[transition-state theory on rev-vdW-DF2//r2SCAN+rVV10 (no better than guessing on published processes)] bare W(110) versus amorphous HfO2 with 6.7 OH per nm², initial uptake of tetrakis(dimethylamido)hafnium after the inhibitor trimethoxy(phenyl)silane (100 Pa; a full layer wherever it stays), precursor at 10 Pa (remark: this method missed its lab check on sticking probabilities; first steps on ideal surfaces, not a film's selectivity; one patch of a glass that a learned potential made; the limits are for a further step that takes 1 s or no time; this approach missed its lab check on selectivity; uptake on HfO2 is rough; uptake on W(110) may be too high): lower limit of log10 of the uptake rate on W(110) over that on HfO2 (150 °C) = 14.9, lower limit of log10 of the uptake rate on W(110) over that on HfO2 (250 °C) = 12.2, lower limit of log10 of the uptake rate on W(110) over that on HfO2 (350 °C) = 10.3, upper limit of log10 of the uptake rate on W(110) over that on HfO2 (150 °C) = 27.9, upper limit of log10 of the uptake rate on W(110) over that on HfO2 (250 °C) = 25.2, upper limit of log10 of the uptake rate on W(110) over that on HfO2 (350 °C) = 23.4